With r²SCAN, we obtain for the (010) surface of GaAl3N2P2 (Cm) (8.6 Å film) an ionization potential of 5.19 eV.
Calculations on the (010) surface of monoclinic Cs2Tl3Cl5 (cesium thallium chloride) (C2/m) (6.8 Å film) with HSE yield a calculated band gap of 3.81 eV.
With r²SCAN, we obtain for a neutral Si-on-Ge antisite in Ni5GeSi (P4/mmm) (28-atom cell, from the pure elements) a formation energy of -0.71 eV.
Calculations on HfP2O6F2 (P-3m1) with SevenNet-l3i5+D3(BJ) (machine-learned potential) yield an elastic constant C44 of 22.14 GPa and a Poisson's ratio (Hill average) of 0.191.
With GGA-PBEsol, we obtain for the (100) surface of SnSi4C2Ge3 (Imm2) (5.2 Å film) a surface energy of 1.07 J/m2.
Calculations on a (110)-oriented tetragonal CsIF surface (I4/mmm) (12.3 Å film) with HSE12 yield a calculated band gap of 3.61 eV.
Calculations on cubic intermetallic V14PdIr (Pm-3m) with HSE yield a volume of 13.1 Å³/atom.
With GGA-PBEsol, we obtain for orthorhombic Lu6Zn5Si (lutetium zinc silicide) (Cmmm) a density of states within about 0.4 eV of the Fermi level of 0.640 states/eV per atom.
With GGA-PBEsol, we obtain for a (101) film of intermetallic Ti3RuZn2 (about 9 Å thick ({310} on the underlying cubic axes)) a work function of 3.87 eV.
With GGA-PBEsol, we obtain for tetragonal Co4Ni2Zn2C (cobalt nickel zinc carbide) (P4/mmm) a lattice constant a of 3.641 Å, a lattice constant c of 7.120 Å, a density of 8.725 g/cm³, a mean distance to the nearest neighbour of 2.140 Å, a mean distance from Ni to its nearest neighbour of 1.898 Å and a mean distance from Co to its nearest neighbour of 2.143 Å.
With r²SCAN, we obtain for tetragonal LaIrRhSb2 (lanthanum iridium rhodium antimonide) (P4/nmm) a density of states within about 0.2 eV of the Fermi level of 0.720 states/eV per atom.
With MACE-MPA-0 (machine-learned potential), we obtain for a (110)-oriented tetragonal intermetallic TiIrCoAl surface (P4mm) (10.6 Å film) a surface energy of 1.79 J/m2.
Calculations on rhombohedral AsP3 (R3) with DFT-LDA yield a shear modulus (Hill average) of 22.00 GPa, a Young's modulus (Hill average) of 57.28 GPa, an elastic constant C11 of 88.91 GPa, an elastic constant C12 of 35.86 GPa, an elastic constant C13 of 39.39 GPa and an elastic constant C33 of 48.26 GPa.
Calculations on a (010)-oriented monoclinic Ca2N2S surface (C2/c) (7.7 Å film) with GGA-PBEsol yield a density of states within about 0.2 eV of the Fermi level of 0.465 states/eV per atom.
Calculations on Al substituting for Si in Y3Si2 (P4/mbm) (12.5% Al) with GGA-PBEsol yield a density of states within about 0.4 eV of the Fermi level of 0.874 states/eV per atom.
With MS1, we obtain for tetragonal WRu3Si2 (tungsten ruthenium silicide) (P4/mmm) a density of states within about 0.2 eV of the Fermi level of 0.335 states/eV per atom.
With HSE06+D3(BJ), we obtain for a neutral Se vacancy (VSe) (site 1 of 7) in trigonal TiPt4S3Se7 (P3m1) (45-atom cell, from the pure elements) (remark: doubtful: it includes the strain energy of another functional's geometry) a formation energy of 2.39 eV.
Calculations on the (100) surface of tetragonal SrIr2SnSb (strontium iridium tin antimonide) (P4/nmm) (6.6 Å film) with HSE yield a calculated band gap of 0.00 eV.
Calculations on Ir3NiB3 (R-3) with HSE yield a density of states within about 0.4 eV of the Fermi level of 0.271 states/eV per atom.
With r²SCAN, we obtain for a neutral Se vacancy (VSe) in monoclinic CsLiHgSe2 (cesium lithium mercury selenide) (C2/m) (30-atom cell, from the pure elements) a formation energy of 1.67 eV.
Calculations on a Sb dopant on an Al site (SbAl) in L21 TiCu2Al (1 in 8) with GGA-PBEsol yield a substitution energy of 1.38 eV.
With r²SCAN, we obtain for a (100)-oriented tetragonal intermetallic MgPt5Al2 surface (I4/mmm) (10.0 Å film) a density of states within about 0.2 eV of the Fermi level of 0.428 states/eV per atom.
With r2SCAN+SOC, we obtain for a neutral Ca vacancy (VCa) (next to 2 Ca and 6 In) in rhombohedral intermetallic Ca4In3 (R-3) (28-atom cell) a density of states within about 0.4 eV of the Fermi level of 0.510 states/eV per atom.
With r²SCAN, we obtain for monoclinic Mg3ScAlSiO8 (Cm) a volume of 10.3 Å³/atom.